Simulation summary

formula & symmetry & case & theory & remark & result \\
\hline
GaEt3 adsorbed on bare Ir(111) & - & coverage 0.98 per nm², reacted: split into GaC2H5 (on Ir) and 2 × C2H5 (on Ir), 2 Ga-C bonds opened & r2SCAN+rVV10 & - & shortest Ga_ads–Ir_surf bond distance 2.48 Å; shortest C_ads–Ir_surf bond distance 2.12 Å \\
InGaZnO4 & P2/m & Zn on Ga's site, with its cations ordered, net spin 2 μB at charge +1 and 1 μB at charge 0, in a metastable form at charge +1 & DD-r2SCAN & such values missed their lab check & effective phonon energy ħΩ in charge state +1, along the +1/0 configuration coordinate 24 meV; structural relaxation energy of the q = 0 state from the atomic positions of the q = +1 state 1.23 eV; dimensionless Huang–Rhys coupling constant S for the defect relaxing in charge state 0 from its charge +1 geometry 36; effective phonon energy ħΩ in charge state 0, along the +1/0 configuration coordinate 30 meV; free-to-bound emission linewidth at 0 K (electron capture in charge state +1) 0.48 eV \\
non-crystalline Ga2O3 & - & O atom (bonded to 3 Ga; 2.65 Å from the defect) at an O vacancy holding one H (charge -1; as H on metal; the missing O was bonded to 3 Ga; nearest metals Ga at 1.3 Å, Ga at 1.8 Å, Ga at 2.5 Å, Ga at 3.0 Å and Ga at 3.1 Å) & r2SCAN & not checked against measurements; a learned potential made the glass; metals trap two of the electrons, and in HSE06 such forms are almost never as stable as charge +1; without the cell's charged background, about 0.2 eV higher per unit of positive charge; with the core hole its sign may differ & initial-state chemical shift of the O 1s binding energy from its mean in the defect-free film 0.02 eV; O 1s binding energy shift in the initial-state approximation, relative to the same atom without the defect 0.15 eV \\
one Bi atom on free-standing monolayer 1H-MoS2 with two S vacancies, one in each face and as close as they can be & - & - & RPBE on r2SCAN+rVV10 geometries & not checked against measurements & permeation barrier across the sheet, referenced to the landing site 4.92 eV \\
a-Al2O3 slab with 7.2 surface OH per nm² & - & reaction O-[C3H9Si]* + GaMe3 → O-GaMe2* + [C3H9Si]Me (GaMe3 = trimethylgallium) at a full inhibitor layer of (dimethylamino)trimethylsilane (bound by SiMe3(NMe2) + H* → SiC3H9* + C2H7N; 2.7 per nm²), less one molecule per cell,, 1.11 nm² cell & rev-vdW-DF2//r2SCAN+rVV10 & not checked against measurements; an unconfirmed saddle; one patch of a glass that a learned potential made; the slab has a lower form & transition-state level, with the zero of energy at the separated reactants 1.13 eV; E_a from the adsorbed state 2.19 eV \\
vacuum-separated HfO2 (211) slab containing 5 cation planes and constructed from the antipolar orthorhombic structure (space group Pbca) & - & indexed on a 10.0 × 5.2 × 5.0 Å cell, at -1.5% biaxial strain, bare & r2SCAN+rVV10 & not checked against measurements & mean bond length in cation plane 1 from each surface, averaged over both sides 2.101 Å; mean bond length in cation plane 2 from each surface, averaged over both sides 2.120 Å; mean bond length in cation plane 3 from each surface, averaged over both sides 2.120 Å \\
reaction CHCHC(C(C)(CH))CHCHC* → CHCHCCHCHC* + CHCC* on Ru(10-11) & - & - & RPBE//rev-vdW-DF2 & not checked against measurements & energy change of the surface reaction, each species adsorbed on its own -0.73 eV \\
the gas-phase dissociative ionization e⁻ + P(O)H → PH⁺ + O + 2 e⁻ & - & - & PBE0-D3(BJ)//ωB97X-D3(BJ) & not checked against measurements & minimum energy thermochemically required for the reaction at 0 K 15.82 eV \\